Calculated properties

crystal & symmetry & method & magnetic moment per atom [μB/atom] \\
\hline
Ce6Mg23P & Fm-3m, cubic & r2SCAN & 0.27 \\